Computed values

formula; space group; method; result
C2H7Cl2MnNO2; C2/c, No. 15; r²SCAN+U+rVV10 shifted to the HSE06 gap; "direct absorption onset at α = 1 μm⁻¹ 5.72 eV; calculated offset of the absorption onset above the band gap 0.41 eV; direct absorption onset at α = 10 μm⁻¹ 6.96 eV; absorption coefficient at 589 nm from direct transitions 0.00 per μm; ideal solar cell efficiency for a 0.5 μm thick absorber with direct absorption only 0.0 %"
Ca3PdZn3; C2/m, No. 12; r2SCAN; formation enthalpy -0.4 eV atom⁻¹
RbMgAsO4·6H2O; Pmn21, No. 31; r²SCAN+rVV10; formation enthalpy -1.4 eV atom⁻¹
SrFePdAl5; Imm2, No. 44; r2SCAN; "electric field gradient V_zz at Pd -0.68 ×10²¹ V/m²; asymmetry parameter of the electric field gradient at Pd 0.08; Pd NQCC (absolute value) 10.8 MHz; position of the highest-frequency peak in the palladium NQR spectrum 3.25 MHz"